Calculated properties

In2O3 in non-crystalline form, one He atom, at one cell's bottleneck, in a ring of 5 In and 5 O atoms, centred 1.41 Å from the nearest atom of the undisturbed glass, closest contact He to O 2.04 Å; r2SCAN+rVV10 (remark: a learned potential made the glass; bonds of the glass change); diffusion jump length λ: 3.5 Å; maximum displacement of any glass atom between the initial and final states of the hop: 0.9 Å
amorphous GeS2, one Cl2 molecule, at one cell's bottleneck, centred 1.91 Å from the nearest atom of the undisturbed glass, closest contact Cl to S 3.06 Å; r2SCAN+rVV10 (remark: a learned potential made the glass; for the intact gas, which may also react with the glass); diffusion jump length λ: 1.5 Å; maximum displacement of any glass atom between the initial and final states of the hop: 1.4 Å; E_TS − E(shallower site) for that single hop at coarser settings: 0.10 eV; single-jump E_a from the more stable side (coarser settings): 0.15 eV
amorphous SiO_x network with stoichiometry x = 1.75 (represented by Si40O70), one NH3 molecule, at one cell's bottleneck, in a ring of 7 Si and 6 O atoms, centred 2.39 Å from the nearest atom of the undisturbed glass, closest contact H to O 2.02 Å; r2SCAN+rVV10 (remark: the glass is a bond-switching model); diffusion jump length λ: 4.7 Å; maximum displacement of any glass atom between the initial and final states of the hop: 0.3 Å; E_TS − E(shallower site) for that single hop at coarser settings: 0.65 eV; single-jump E_a from the more stable side (coarser settings): 1.00 eV
SnO2 in non-crystalline form, one triplet O2 molecule, at one cell's bottleneck, in a ring of 5 Sn and 5 O atoms, centred 1.43 Å from the nearest atom of the undisturbed glass, closest contact O to O 2.15 Å; r2SCAN+rVV10 (remark: a learned potential made the glass; the search can miss sites where the gas takes an electron or reacts); diffusion jump length λ: 2.6 Å; maximum displacement of any glass atom between the initial and final states of the hop: 1.0 Å; E_TS − E(shallower site) for that single hop at coarser settings: 0.03 eV; single-jump E_a from the more stable side (coarser settings): 1.73 eV
ordinary-density a-SiO2 constructed with a bond-switching algorithm, one Xe atom, at one cell's bottleneck, in a ring of 7 Si and 7 O atoms, centred 2.19 Å from the nearest atom of the undisturbed glass, closest contact Xe to O 2.77 Å; r2SCAN+rVV10 (remark: the glass is a bond-switching model); diffusion jump length λ: 5.6 Å; maximum displacement of any glass atom between the initial and final states of the hop: 0.3 Å; E_TS − E(shallower site) for that single hop at coarser settings: 2.91 eV; single-jump E_a from the more stable side (coarser settings): 3.59 eV
Y2Si2O7 in non-crystalline form, one He atom, at one cell's bottleneck, in a ring of 2 Y, 2 Si and 4 O atoms, centred 1.67 Å from the nearest atom of the undisturbed glass, closest contact He to O 2.11 Å; r2SCAN+rVV10 (remark: a learned potential made the glass); diffusion jump length λ: 3.6 Å; maximum displacement of any glass atom between the initial and final states of the hop: 0.4 Å; E_TS − E(shallower site) for that single hop at coarser settings: 0.30 eV; single-jump E_a from the more stable side (coarser settings): 1.05 eV
CaMgSi2O6 in non-crystalline form, one H2 molecule, at one cell's bottleneck, in a ring of 2 Ca, 1 Mg, 4 Si and 7 O atoms, centred 1.47 Å from the nearest atom of the undisturbed glass, closest contact H to O 1.75 Å; r2SCAN+rVV10 (remark: a learned potential made the glass; bonds of the glass change); diffusion jump length λ: 5.3 Å; maximum displacement of any glass atom between the initial and final states of the hop: 0.1 Å; E_TS − E(shallower site) for that single hop at coarser settings: 0.85 eV; single-jump E_a from the more stable side (coarser settings): 1.15 eV
La2Si2O7 in non-crystalline form, one He atom, at one cell's bottleneck, in a ring of 3 La, 1 Si and 4 O atoms, centred 1.87 Å from the nearest atom of the undisturbed glass, closest contact He to O 2.09 Å; r2SCAN+rVV10 (remark: a learned potential made the glass); diffusion jump length λ: 4.5 Å; maximum displacement of any glass atom between the initial and final states of the hop: 0.7 Å; E_TS − E(shallower site) for that single hop at coarser settings: 0.14 eV; single-jump E_a from the more stable side (coarser settings): 0.94 eV